{"formula": "CdAl4As4S", "sg": "Pmn21", "case": "face: (1 0 0)", "xc": "a search for surface states (r²SCAN)", "computed surface bandgap Eg [eV]": 1.60}
{"formula": "strontium orthogermanate (Sr₂GeO₄)", "sg": "No. 14", "xc": "a search for surface states (r²SCAN)", "computed surface bandgap Eg [eV]": 3.94}
{"formula": "lutetium orthoaluminate perovskite", "case": "face: (0 0 1)", "xc": "a search for surface states (r²SCAN)", "remark": "may differ on a face or cut of like energy", "computed surface bandgap Eg [eV]": 4.09}
{"formula": "ZnAl2GeN4", "sg": "Pmn21", "case": "face: (1 1 0)", "xc": "a search for surface states (r²SCAN)", "computed surface bandgap Eg [eV]": 2.97}